Task: estimate the DFT (r2SCAN) result for Nb3Co2Cu (space group P-3m1) (+1% uniaxial strain along [11-20]).
Answer: lowest optical phonon at the zone centre (negative if imaginary) 110.7 cm⁻¹

Task: estimate the r2SCAN+rVV10 result for SnSbTe3 (space group P2_1/m).
Answer: lowest optical phonon at the zone centre (negative if imaginary) 38.75 cm⁻¹

Task: estimate the DFT (r2SCAN) result for CdMg2S2Se (space group R3m) (at 2 GPa).
Answer: lowest optical phonon at the zone centre (negative if imaginary) 42.48 cm⁻¹

In experiments on unstrained AlAs (F-43m), the refractive index is 2.98 (at 870 nm). In experiments on unstrained AlAs (zincblende, F-43m), the electronic permittivity is 8.18.
Q: What does DFT (PBEsol) give for zinc-blende AlAs (space group F-43m) (+3% uniaxial strain along [110])?
A: The lowest optical phonon at the zone centre (negative if imaginary) is 343.1 cm⁻¹, the mean electronic relative permittivity is 9.655 and the long-wavelength refractive index (mean over directions) is 3.107.

Q: What does DFT (PBEsol) give for chalcopyrite CuAlTe2?
A: The lowest optical phonon at the zone centre (negative if imaginary) is 57.20 cm⁻¹.

Task: estimate the HISS result for BaScSiF (space group P4/nmm).
Answer: lowest optical phonon at the zone centre (negative if imaginary) 62.21 cm⁻¹

Task: estimate the PET-MAD-S 1.6 (machine-learned potential) result for Cd2ZnSeTe2 (space group I-4m2) (on the lattice of Hg2ZnSeTe2).
Answer: lowest optical phonon at the zone centre (negative if imaginary) 44.29 cm⁻¹

Task: estimate the DFT (r2SCAN) result for CoNiAgIr (space group Pmm2) (remark: doubtful).
Answer: lowest optical phonon at the zone centre (negative if imaginary) 81.84 cm⁻¹